First-principles data

Within rev-vdW-DF2, TiI4* dissociation to TiI3* + I* on the (110) face of Al-terminated Al3Ti carrying 5.7 C2H5 per nm² (1.4 nm² cell) (remark: the saddle has no imaginary mode on a rigid slab; the program warned about an electronic state; the layer rearranges into a higher form than its reference, and a lower one may exist) is found to have a transition-state Ti–I bond length for the bond being broken of 3.76 Å and a ZPE(TS) − ZPE(reactant state) of -0.01 eV.